Simulation summary

SrMg9Ag3(021) (C2/m)
functional: r²SCAN
surface energy: 0.78 J/m2

Hf3Nb3N (Fd-3m)
functional: r²SCAN
net moment: 0.00 μB/atom

olivine magnesium orthosilicate
functional: an optimally tuned hybrid
computed band gap: 8.70 eV
experiment: band gap 8.8 eV (forsterite, olivine, approximate)

K2Pd2Sn (P-3m1)
functional: r²SCAN
computed band gap: 0.00 eV

Cu6FeTiSe8 (P-42m)
functional: r²SCAN
density: 5.33 g/cm³
energy above competing phases: -2 meV/atom
cohesive energy: 3.78 eV/atom
states at Fermi level: 0.44 per eV per atom

Li3Sr2Ge5(101) (Ibam)
functional: r²SCAN
work function: 3.51 eV

hafnium titanate (P-1)
functional: an optimally tuned hybrid (PBE-based, with a spin-orbit correction)
computed excess of the least direct gap over the band gap, by the optimally tuned hybrid: 0.12 eV

Sr3Sc2O6 (I4/mmm)
functional: r²SCAN
energy of formation: -3.38 eV/atom

BaMg4Si3(113) (P4/mmm)
functional: r²SCAN
work function: 3.51 eV

La3ScO (Pm-3m)
functional: r2SCAN+rVV10
shear modulus: 32 GPa
Young's modulus: 81 GPa

barium manganese fluoride (Cmc21)
functional: r2SCAN+U
energy of formation: -3.58 eV/atom

CrMnSb2 (P-3m1)
functional: r²SCAN
density: 6.71 g/cm³
energy above competing phases: 5 meV/atom
cohesive energy: 3.14 eV/atom
states at Fermi level: 0.36 per eV per atom